* amorphous Ga-Zn-O with Ga:Zn = 1:5, O atom (bonded to 5 Zn; 3.33 Å from the defect) at interstitial H (charge +1; as a hydroxyl; nearest metals Zn at 2.4 Å, Zn at 2.5 Å, Zn at 2.5 Å, Zn at 2.6 Å and Zn at 2.6 Å): r2SCAN meta-GGA (remark: such values missed their lab check; a learned potential made the glass) quadrupole coupling C_Q of ¹⁷O 3.55 MHz, field-gradient asymmetry η 0.52
* amorphous In-Ga-O with In:Ga = 3:1, O atom (bonded to 4 In; 3.66 Å from the defect) at an O vacancy holding two H (charge +2; as one H on metal and a hydroxyl; the missing O was bonded to 4 In; nearest metals In at 2.2 Å, In at 2.2 Å, In at 2.2 Å, In at 2.7 Å and In at 3.8 Å): LAK on r²SCAN geometries (remark: such values missed their lab check; a learned potential made the glass; the sign means little, as η is near 1) quadrupole coupling C_Q of ¹⁷O 1.55 MHz
* aluminium antimonide (space group F-43m), C_Sb at the (111) intrinsic stacking fault, net charge -1, measured from its energy in the bulk on whichever side of the polar fault is lower in energy: PBEsol on rescaled r²SCAN geometries (VASP) (remark: not checked against measurements; uncertain by about 0.005 eV from the potential step across the fault) site energy (0.5 Å from the fault's middle towards the anion face, in hexagonal stacking) 0.034 eV, site energy (3.1 Å from the fault's middle towards the cation face, in hexagonal stacking) 0.027 eV, site energy (4.0 Å from the fault's middle towards the anion face, in cubic stacking) 0.012 eV
* Ni(tmeda)Cl2 adsorbed on Ni/Si-terminated NiSi(111) precovered with 3.9 I per nm², 1.54 nm² cell, tmeda: tetramethylethylenediamine: rev-vdW-DF2 net Bader charge on the adsorbate -0.56 e, work function change on adsorption -1.27 eV, highest harmonic wavenumber of the adsorbate 3053 cm-1
* polar orthorhombic (Pca21) ZrO<sub>2</sub> with Mg on 6.25% of the cation sites and compensating vacancies on 3.12% of the O sites, (001) layer under equibiaxial strain of +2%, one Zr<sub>30</sub>Mg<sub>2</sub>O<sub>62</sub> special quasi-random cell, domain-wall-free polarization reversal through the tetragonal phase: HSE06 on r²SCAN+rVV10 geometries (remark: not checked against measurements; the tetragonal structure is distorted) switching barrier 15.9 meV per formula unit
* gallium monophosphide, vacancy on the phosphorus sublattice, total spin moment of 0 μB in the +1 charge state and 1 μB in the 0 charge state: HSE06 hybrid DFT (remark: one charge is never the lowest (negative U); such values missed their lab check) relaxation energy (charge +1, from the geometry of charge 0) 0.48 eV, Huang Rhys factor (charge +1, from the geometry of charge 0) 37, effective phonon energy (charge +1, along the +1/0 configuration coordinate) 12 meV, relaxation energy (charge 0, from the geometry of charge +1) 0.36 eV, Huang Rhys factor (charge 0, from the geometry of charge +1) 31, effective phonon energy (charge 0, along the +1/0 configuration coordinate) 11 meV
* reaction of gaseous SiF<sub>4</sub> with Si(CH<sub>3</sub>)<sub>3</sub>(N(CH<sub>3</sub>)<sub>2</sub>) to give SiF<sub>3</sub>N(CH<sub>3</sub>)<sub>2</sub> and SiF(CH<sub>3</sub>)<sub>3</sub>: transition-state theory with Eckart tunneling on ωB97M-V//ωB97X-D3(BJ) (remark: not checked against measurements) log10 of the rate constant in cm³ molecule⁻¹ s⁻¹ (100 °C, high-pressure limit) -24.4, log10 of the rate constant in cm³ molecule⁻¹ s⁻¹ (200 °C, high-pressure limit) -22.6, log10 of the rate constant in cm³ molecule⁻¹ s⁻¹ (300 °C, high-pressure limit) -21.4, log10 of the rate constant in cm³ molecule⁻¹ s⁻¹ (400 °C, high-pressure limit) -20.6
* HF attack on a WO<sub>2</sub>(OH)-OWO<sub>2</sub>OH cluster representing WO<sub>3</sub> with W–O bond rupture in aqueous medium, 6 extra explicit H2O, [etchant] = 1 M, incoming ligand coordinates to the metal first: PBE0-D3(BJ)/SMD//B3LYP-D4 (remark: this method missed its lab check; the change with temperature is unreliable; the metal has fewer neighbors than in many solids, so may react far more easily than its film; the metal may hold too few waters; ωB97M-V's barriers on metals are below measured ones; forms with a further bridge, which can be much lower, were left out) log10 of the Eyring rate per bond in s⁻¹ (80 °C, 1 mol/L of etchant) 4.9
* 4H-carborundum (space group P6<sub>3</sub>mc), aluminum-aluminum pair (Al<sub>Si</sub>–Al<sub>Si</sub>), 4H polytype, charge -1, spin 1/2, on the hexagonal site of Si and the hexagonal site of Si, about Cs symmetry, nucleus: C with 2 Si at 1.83 to 1.84 Å and 2 Al at 2.00 Å, with the most spin: r²SCAN on HSE06 geometries net spin on the atom (in its Voronoi cell) 0.297 electrons
* diffusion of the interstitial B along the coincidence interface of NiAl(110) with O-terminated α-quartz SiO2(0001), 15:8 coincidence cell, rotation angle 30°, SiO<sub>2</sub> strained by 2.9% and 0.8%: GGA-PBEsol (remark: the same calculation in r2SCAN missed its lab check; an idealized interface; a path might leave an antisite behind; some host atoms leave their sites in the lowest form) migration barrier (along [001]) 1.77 eV, migration barrier (along [1-10]) 1.79 eV, migration barrier in the easiest direction minus the bulk's 1.61 eV, migration barrier in the easiest direction minus the bulk's, plus the segregation energy -1.61 eV
* gaseous NbCl5(SMe2), name: pentachloro(dimethyl sulfide)niobium: binary-encounter-Bethe (BEB) theory on G0W0 levels//ωB97X-D3(BJ) (remark: not checked against measurements) peak total electron-impact ionization cross section 32.4 Å², electron energy at the peak of the ionization cross section 68 eV
* interstitial O near the interface of SiO2 on Si0.75Ge0.25(001) strained to Si, 1.8 Å into the Si0.75Ge0.25 from interface 1, bonded to 2 Si at charge 0, bonded to 2 Si at charge -2: HSE06 hybrid DFT (remark: one site in one model; its rebonding leaves an atom further out short of a bond; the defect moves or rebonds away from this site; its depth differs with its charge; this method missed its lab check) effective correlation energy U (charge -1) -2.71 eV
* fourth transition state (TS4) of H<sub>2</sub>F<sub>3</sub>⁻ attack on the Si-N bond of the silicon nitride model cluster Si(NH<sub>2</sub>)(OH)<sub>2</sub>-N(SiH<sub>3</sub>)<sub>2</sub> in water, 3 further explicit waters, etchant at 1 mol/L, associative path; at this point: Si-N breaks: ωB97M-V/SMD//B3LYP-D4 Si-N Wiberg bond order (bond to the leaving group) 0.18, intrinsic atomic orbital charge on the central Si 1.90 e, intrinsic atomic orbital charge on the leaving N -1.14 e
* MgSiO<sub>3</sub> in non-crystalline form, reaction Si-O + HBr → Si-Br + H-O of one molecule with one Si-O bond, one typical bond, r(Si–O) = 1.61 Å, CN(attacked Si) = 4 O, CN(leaving O) = 1 Si + 2 Mg, θ at O = 112°, 125° relative to the bond: r²SCAN on r²SCAN+rVV10 geometries (remark: the same calculation in r2SCAN+rVV10 missed its lab check on reaction energies; a learned potential made the glass; other bonds change too; the search is unsure in glasses with a metal; the molecule splits at another bond first; counted from a lower form of the glass) reaction energy (from the free gas and the empty glass, negative if favourable) 1.66 eV
* TiB2 (space group P6/mmm), dissolved Y, rich limits set by the pure elements or spontaneous vacancies, ignoring other compounds: r2SCAN meta-GGA (remark: this method missed its lab check; may not be converged with the cell's size; this route is in doubt) equilibrium activation energy of diffusion by Ti vacancies, from its most stable site (Ti-rich) 11.13 eV, equilibrium activation energy of diffusion by Ti vacancies, from its most stable site (B-rich) 7.77 eV
* AlI3 adsorbed on Al-terminated θ-CuAl2(001) precovered with 1.1 iPr-amd per nm², 1.83 nm² cell, iPr-amd: N,N'-diisopropylacetamidinate: rev-vdW-DF2 (remark: the surface itself rearranges) net Bader charge on the adsorbate -1.16 e, work function change on adsorption 0.75 eV, highest harmonic wavenumber of the adsorbate 319 cm-1